At the hybrid DFT (HSE06) level, InNbO4 [Cmmm] shows a theoretical minimum vertical band gap of 3.671 eV.
According to MACE-MPA-0 (machine-learned potential), NbW₄Mo intermetallic [C2/m] (-3% uniaxial deformation along [010]) has a volume per atom of 16 Å³/atom.